Q: What does PET-OMAD-S (machine-learned potential) give for SrZn₂GaGe (I4mm, No. 107)?
A: The mean atomic volume is 19.6 Å³ per atom.

Q: What does HSE06+D3 give for tetragonal CHN (I4mm, No. 107) (at 3 GPa)?
A: The relative change in volume ΔV/V_0 is -22.36 %.

Task: estimate the HSE06 result for Al₃GaP₂N₂ (I4/mmm, No. 139).
Answer: theoretical energy band gap 0.00 eV

Q: What does LAK give for AuNi₂Zn (I4̄m2, No. 119)?
A: The mean atomic volume is 13.5 Å³ per atom.